DFT results

crystal; symmetry; method; remark; result
Ca3 Nb2 O9 Sn1; P-3m1; r²SCAN; -; density of states within about 0.4 eV of the Fermi level 0.268 states/eV per atom
Cu2 Lu1 Si2 Y1; P-6m2; PET-OMat-S (machine-learned potential); without LO-TO splitting; highest zone-center phonon 334 cm⁻¹